DFT results

optB88-vdW//rev-vdW-DF2 predicts that the elementary step SiH3N(CH3)2* + * → SiH2N(CH3)2* + H* on Mo(321) (remark: not checked against measurements) has a ΔE_rxn (species adsorbed separately) of -0.75 eV. r2SCAN ΔSCF predicts that a Ti atom (bonded to 2 O at 1.86 to 2.00 Å and 5 N at 2.10 to 2.42 Å; bonded to the added O; in the electrode's outer plane) at interstitial O (1.9 Å into the amorphous ZrO2 from the electrode's outer plane) in a stack of TiN(001)/a-ZrO2/TiN(001) (+5.2 O/nm²) (remark: atoms' shifts narrowly missed their lab check; one small model of the interface; includes a wider rearrangement of the stack) has a Ti 2p binding energy shift with respect to the same atom without the defect of 0.29 eV. r2SCAN+rVV10 predicts that polar orthorhombic (Pca21) Hf0.5Zr0.5O2 with uncompensated vacancies on 3.12% of the O sites (stress-free, one quasi-random Hf16Zr16O62 cell, lowest unconstrained path found for polarization reversal in 32 formula units) has a volume per cation at the transition state of 33.01 Å³ and a calculated band gap (at the transition state) of 1.94 eV. HSE06 (partly with r2SCAN force constants) + T-matrix and Boltzmann transport gives Zr_C in 4H-SiC (polytype 4H, site C(k), defect charge +2, Zr off-site after relaxation, defect density 1e20 cm^-3, scattering by free carriers excluded) (remark: the same calculation in r2SCAN missed its lab check on dopants that give free carriers; the defect's scattering is probably a little low; from a small supercell, whose images affect the defect strongly) a mean inverse phonon lifetime at 2 THz from defect-induced force-constant changes alone of 0.58 ns⁻¹, a mean inverse phonon lifetime at 3 THz from defect-induced force-constant changes alone of 3.8 ns⁻¹, a mean inverse phonon lifetime at 4 THz from defect-induced force-constant changes alone of 24 ns⁻¹, a mean inverse phonon lifetime at 6 THz from defect-induced force-constant changes alone of 140 ns⁻¹, a mean inverse phonon lifetime at 8 THz from defect-induced force-constant changes alone of 190 ns⁻¹ and a mean inverse phonon lifetime at 12 THz from defect-induced force-constant changes alone of 240 ns⁻¹. r2SCAN-D4//ωB97X-D3(BJ) predicts that gas-phase negative ion formation via e⁻ + MoF5(SH) → MoF4(SH) + F⁻ (remark: not checked against measurements) has a thermochemical threshold at 0 K of 0.17 eV. r2SCAN + harmonic transition-state theory gives the nitrogen dangling bond backed by two silicon atoms in the vicinity of the interface between a nitrided SiO2 film and (110)-oriented silicon (0.3 Å into the amorphous SiO2 from interface 2, total charge +1, reaction: among the atoms of N-H + H on an anion, a step that breaks Si-Si, Si-H, Si-H and N-H and forms Si-N, Si-Si and H-H) (remark: one path at one site in one model; a more direct path may be much lower; more than one step, with one saddle converged; a lower spin state wasn't relaxed; only H's modes are counted, with one too many at the saddle; no tunnelling; not checked against measurements) a hydrogen-to-deuterium isotope effect on the forward reaction rate at 125 °C of 0.9, a hydrogen-to-deuterium isotope effect on the forward reaction rate at 400 °C of 1.0, a k_r,H/k_r,D at 125 °C of 0.6 and a k_r,H/k_r,D at 400 °C of 0.9. r2SCAN+rVV10 predicts that an unsupported (110) nanosheet comprising 2 cationic layers of t-HfO2 (P42/nmc) (both surfaces with 2 × (2 F in place of one O) per 26 Å² cell each, indexed to a 3.6 Å × 3.6 Å × 5.2 Å cell) (remark: not checked against measurements; the film left that phase as it relaxed, and what it became depends on the search; the k-mesh can miss a band edge) has an ionisation energy (mean of both faces) of 7.76 eV, an electron affinity averaged over both surfaces of 2.60 eV and a calculated band gap (counting any surface states) of 5.16 eV. DD-r2SCAN gives the As_Si-In_Si complex in Si (lowest formation energy configuration for each q) a relaxation volume of the defect with charge 0 of 13.4 Å³, a slope of the defect formation energy versus biaxial strain in the (001) plane (tensile positive) for charge state 0 of -105 meV/%, a lowest slope of formation energy vs. tensile strain among defect orientations, uniaxial stress along [110], charge 0 of -51 meV/% and a dE_f/dε for uniaxial stress ∥ [110] (ε > 0 in tension, q = 0, max. over orientations) of -47 meV/%. r2SCAN with HSE06 band edges predicts that Gd on Zr's site in ZrO2 (space group Pca21) (in the growth that favours it most, with chemical potentials relative to the elements of -7.95 eV for Gd and -8.99 eV for Zr) (remark: the guest's 4f shell is frozen; not checked against measurements) has a formation energy E_f of the defect with charge +1 for a Fermi level at the top of the valence band of 1.35 eV, a formation energy E_f of the defect with charge -1 for a Fermi level at the top of the valence band of 2.69 eV and a midgap formation energy of -0.06 eV. ωB97M-V//r2SCAN+rVV10 predicts that the reaction O-H* + Hf(NMe2)4 → O-Hf(NMe2)3* + HNMe2 (Hf(NMe2)4 = tetrakis(dimethylamido)hafnium) at a full inhibitor layer of 2,2,6,6-tetramethyl-3,5-heptanedione (enol) (bound by Hthd + OH* → C11H19O2* + H2O; 1.4 per nm²) on amorphous SiO2 with 4.1 OH per 100 Å² of surface (cell footprint 1.45 nm²) (remark: not checked against measurements; from a constrained structure, not a true saddle; one patch of a glass that a learned potential made; the reference layer relaxed to a lower form; the slab has a lower form) has a ΔE‡ relative to the separated reactants of 0.19 eV and a transition-state energy relative to the adsorbed state of 1.20 eV. LAK on r2SCAN geometries gives an In atom (bonded to 5 O; 2.89 Å from the defect) at interstitial H (charge -1; as a hydroxyl; nearest metals Zn at 2.4 Å, Zn at 2.4 Å, Zn at 2.5 Å, In at 2.8 Å and In at 2.9 Å) in amorphous In-Ga-Zn-O (In:Ga:Zn = 3:1:2) (remark: such values missed their lab check, which had only other elements; a learned potential made the glass; metals trap two of the electrons, and in HSE06 such forms are almost never as stable as charge +1) a ¹¹⁵In NMR quadrupolar coupling parameter C_Q of -264 MHz. LAK on r2SCAN geometries gives an In atom (with a share of the trapped electrons; neighbours O at 2.06, 2.12, 2.46 and 2.51 Å; nearest metal In at 2.96 Å; 1.78 Å from the defect) at an O vacancy (charge 0; the missing O was bonded to 2 In and 1 Zn; nearest metals In at 1.8 Å, In at 1.9 Å, Zn at 2.0 Å, Ga at 3.0 Å and Zn at 3.4 Å) in a-InGaZnO4 (cooling rate 3 K/ps) (remark: such values missed their lab check, which had only other elements; a learned potential made the glass; the sign means little, as η is near 1) a ¹¹⁵In NMR quadrupolar coupling parameter C_Q of 338 MHz and an EFG asymmetry parameter η of 0.99. harmonic transition-state theory on rev-vdW-DF2 gives Cl loss from CH3Cl* to give CH3* and Cl* on the Si-terminated (10-11) facet of hexagonal-phase MoSi2 (remark: this method missed its lab check on barriers) a 200 °C forward rate constant, log10(k/s⁻¹) of 1.6, a 300 °C forward rate constant, log10(k/s⁻¹) of 3.3, a 400 °C forward rate constant, log10(k/s⁻¹) of 4.5, a base-10 logarithm of the per-site reverse rate constant in s⁻¹ at 300 °C and unit coverages of -11.3 and a log10 of the probability of reaction per surface impingement from the gas at 300 °C of -8.3. rev-vdW-DF2//r2SCAN+rVV10 predicts that an inhibitor layer of acetic acid (bound by AcOH + NH2* → C2H3O2* + NH3) on amorphous Si3N4 with 4.3 NH2 and 4.3 NH per nm² (1.16 nm² cell) (remark: r2SCAN+rVV10 missed its lab check on layers' densities and losses; one patch of a glass that a learned potential made; the slab has a lower form) has a saturation uptake per unit area, until sites run out or further molecules gain over 0.6 eV less than the first of 4.3 molecules per nm². DFT (PBEsol) predicts that perovskite-phase BaZrO3 ((001)-oriented film under -2% biaxial strain, space group I4/mcm, pseudocubic setting with a ≤ b) (remark: the same calculation in r2SCAN+rVV10 missed its lab check; r2SCAN+rVV10 missed a lab check of how strain shifts anatase's soft mode) has a frequency of the soft mode polarized along a of 128 cm⁻¹, a soft phonon frequency for polarization along b of 128 cm⁻¹, a soft phonon frequency for polarization along c of 135 cm⁻¹, a fraction of the a-axis ionic permittivity due to the soft mode of 0.36, a ratio of the soft-mode dielectric strength to the ionic permittivity along b of 0.36 and a ratio of the soft-mode dielectric strength to the ionic permittivity along c of 0.59. optB88-vdW//PBE0-D3(BJ) predicts that the gas-phase reaction AlCpCl2 → AlCl2 + Cp (remark: not checked against measurements) has a ΔH_r(T = 298 K) of 300.4 kJ mol⁻¹. r2SCAN+rVV10 predicts that bis(cyclopentadienyl)dihydridomolybdenum adsorbed on a full inhibitor layer of bis(dimethylamino)dimethylsilane (bound by SiMe2(NMe2)2 → SiC4H12N* + C2H6N*; 1.1 per nm²) on bare (100) face of TiN (cell footprint 1.78 nm²) (remark: not checked against measurements; its electronic state is in doubt) has an adsorption energy for molecular (undissociated) adsorption, negative if favorable of -0.71 eV. transition-state theory on optB88-vdW//r2SCAN+rVV10 gives the reaction O-H* + MoO2Cl2 → O-MoO2Cl* + HCl at a full inhibitor layer of acetylacetone (enol) (bound by Hacac + OH* → C5H7O2* + H2O; 3.6 per nm²) on amorphous Al2O3 with 7.2 OH per nm² (1.11 nm² cell, gas at 10 Pa) (remark: not checked against measurements; one patch of a glass that a learned potential made; the slab has a lower form; with estimated vibrations) a log10(r_net / s⁻¹) per site at 250 °C, competing reactions neglected of -6.7, a log10(r_net / s⁻¹) per site at 400 °C, competing reactions neglected of -5.3 and a log10(r_net / s⁻¹) per site at 550 °C, competing reactions neglected of -4.4. PBE0-D3(BJ) predicts that gaseous TaF4(NMe2) has an electric dipole moment of 3.68 D, a highest occupied molecular orbital eigenvalue, ε_HOMO of -7.88 eV, a calculated HOMO-LUMO energy gap of 5.75 eV, a zero-point correction of 240.1 kJ mol⁻¹, a standard absolute molar entropy, 298 K of 434 J/(mol K) and a harmonic frequency of the mode with the highest IR intensity of 640 cm⁻¹. r2SCAN+rVV10 predicts that a free-standing (111) slab of polar orthorhombic (Pca21) Hf0.5Zr0.5O2 with 2 cation layers (c-axis polarization, alternating hafnium and zirconium planes, uptake of 4 H2O per face, negative face gaining 1 H⁺ from the positive face, both per 45 Å² cell) (remark: not checked against measurements) has a d_1,2 (cation layers numbered from the P+ surface) of 2.944 Å. optB88-vdW//rev-vdW-DF2 gives the (102) facet of rhodium silicide (Rh2Si) (space group Pnma, #62) (outer planes as cut: Si/Si2/Si/Rh at depths of 0.0/0.2/0.4/0.6 Å, axes: 5.5 × 3.9 × 7.4 Å) (remark: not checked against measurements) a WF of 4.76 eV. RPBE//rev-vdW-DF2 predicts that SiHBr3* → SiHBr2* + Br* on Si-terminated TiSi(210) (b < c < a) (remark: not checked against measurements) has a ΔE_rxn (species adsorbed separately) of -0.68 eV. detailed balance with unit sticking on r2SCAN+rVV10//rev-vdW-DF2 predicts that NH3 on Co(0001) (remark: the same calculation in rev-vdW-DF2 missed its lab check on binding energies) has a log10 of the desorption rate constant in s⁻¹ at 200 °C of 6.0, a log10 of the desorption rate constant in s⁻¹ at 300 °C of 7.6 and a log10 of the desorption rate constant in s⁻¹ at 400 °C of 8.7. r2SCAN + Boltzmann transport with a constant relaxation time gives the Ba-Pt-Ga compound BaPt2Ga2 (space group P21/c, #14) (r²SCAN geometry, b < c < a setting) (remark: this method missed its lab check on Hall coefficients for a constant mean free path; a component's sign depends on the scattering that is assumed; so anisotropic that a polycrystal's value can lie far from the mean) a direction-averaged initial slope dρ_H/dB of the ordinary Hall resistivity at 295 K (negative if electron-like) of 9.12 ×10⁻¹⁰ m³/C.